Calculated properties

AlH(CH₃)₂Cl* → Al(CH₃)₂Cl* + H* on the Al-terminated Al₃Ti(110) surface / rev-vdW-DF2 (remark: this method missed its lab check; no saddle was found on the path; the top lies below the separated reactants or products) / peak energy of the proposed reaction pathway with respect to the adsorbed reactant: 0.05 eV
reaction Ta(N(CH3)2)5* → Ta(N(CH3)2)4* + N(CH3)2* on N-terminated ε-TaN(10-11) / RPBE//rev-vdW-DF2 (remark: no saddle, as the path falls straight to the products; the reactant is unbound in this method, so this means little) / peak energy of the proposed reaction pathway with respect to the adsorbed reactant: 0.09 eV
reaction SiI₂CH₂CHCH₂(a) → SiICH₂CHCH₂(a) + I(a) on RhSi(011) in the MnP structure with Si termination (axes b < a < c) / rev-vdW-DF2 (remark: this method missed its lab check; no saddle, as the path falls straight to the products) / peak energy of the proposed reaction pathway with respect to the adsorbed reactant: 0.14 eV
the reaction Mo(NH)Cl3* → Mo(HCl)NCl2* on Mo/N-terminated β-Mo2N(001) / optB88-vdW//rev-vdW-DF2 (remark: the same calculation in rev-vdW-DF2 missed its lab check; the program warned about an electronic state; no saddle was found on the path) / peak energy of the proposed reaction pathway with respect to the adsorbed reactant: 2.19 eV
loss of one H atom from adsorbed CH₃C(O)NCH to the Ir(111) surface, leaving CH₃C(O)NC* and H* / RPBE//rev-vdW-DF2 (remark: no saddle, as the path falls straight to the products) / peak energy of the proposed reaction pathway with respect to the adsorbed reactant: 0.33 eV
hydrogen transfer from adsorbed SiH₃N(C(CH₃)(NCH₃))(CH₃) to the Ru/Si-terminated CsCl-type RuSi(110) surface leaving adsorbed SiH₂N(C(CH₃)(NCH₃))(CH₃) / RPBE//rev-vdW-DF2 (remark: it probably has a faster way to split; no saddle was found on the path) / peak energy of the proposed reaction pathway with respect to the adsorbed reactant: 0.64 eV / E_max of the proposed path vs. gas-phase reactant: -0.11 eV
loss of one F atom from adsorbed MoO₂F₂ to the Mo(111) surface, leaving MoO₂F* and F* / rev-vdW-DF2 (remark: this method missed its lab check; no saddle, as the path falls straight to the products) / peak energy of the proposed reaction pathway with respect to the adsorbed reactant: 0.26 eV / E_max of the proposed path vs. gas-phase reactant: -5.24 eV
surface decomposition of Rh(CH₂CHCH₂)* to Rh* + CH₂CHCH₂* over Rh(211) / rev-vdW-DF2 (remark: this method missed its lab check; no saddle was found on the path) / peak energy of the proposed reaction pathway with respect to the adsorbed reactant: 0.05 eV
bond cleavage in adsorbed SiI₂N(C(CH₃)(NCH(CH₃)₂))(CH(CH₃)₂) yielding the adsorbates SiIN(C(CH₃)(NCH(CH₃)₂))(CH(CH₃)₂) and I on CoSi(100) with mixed Co/Si termination / RPBE//rev-vdW-DF2 (remark: close to its periodic image, so may depend on the cell's size; no saddle, as the path falls straight to the products) / peak energy of the proposed reaction pathway with respect to the adsorbed reactant: 0.03 eV
loss of one F atom from adsorbed SiF₂CH₃ to the surface, forming SiFCH₃* and F*, on Si-terminated WSi₂(112) in the tetragonal phase / r2SCAN+rVV10//rev-vdW-DF2 (remark: the same calculation in rev-vdW-DF2 missed its lab check; no saddle, as the path falls straight to the products) / peak energy of the proposed reaction pathway with respect to the adsorbed reactant: 0.29 eV
the reaction Al(CH3)ClI* → Al(CH3)I* + Cl* on Al-terminated Al3Ta(110) / RPBE//rev-vdW-DF2 (remark: no saddle was found on the path; the top lies below the separated reactants or products) / peak energy of the proposed reaction pathway with respect to the adsorbed reactant: 0.33 eV / E_max of the proposed path vs. gas-phase reactant: -0.85 eV
the reaction AlCpI2* → AlCpI* + I* on Al/Co-terminated CoAl(110) / r2SCAN+rVV10//rev-vdW-DF2 (remark: the same calculation in rev-vdW-DF2 missed its lab check; a bond is so stretched that an adsorbate may be little more than its pieces; close to its periodic image, so may depend on the cell's size; the barrier may be far too high, as the path may not begin at the reactant's lowest pose; no saddle was found on the path; the slab's lower magnetic state isn't used) / peak energy of the proposed reaction pathway with respect to the adsorbed reactant: 0.58 eV